| compound | case | functional | remark | result |
|---|---|---|---|---|
| amorphous In-Zn oxide (In:Zn = 1:2) | nearest metal to an H on metal at an O vacancy holding two H (charge +2) | HSE06 ΔSCF on r2SCAN geometries | not checked against measurements; a learned potential made the glass | scatter (1σ) of the core-level Zn 2p binding-energy shift (over 6 sites where that is Zn) 0.13 eV |
| amorphous In-Zn mixed oxide with a molar In-to-Zn ratio of 1:1 | metal with a share of the trapped electrons at an O vacancy holding one H (charge -1; with two electrons trapped on metals) | LAK ΔSCF on r2SCAN geometries | not checked against measurements; a learned potential made the glass; most sites may ionize in a larger cell; most sites are probably less stable than at charge +1 | scatter (1σ) of the core-level Zn 2p binding-energy shift (over 7 sites where that is Zn) 0.34 eV |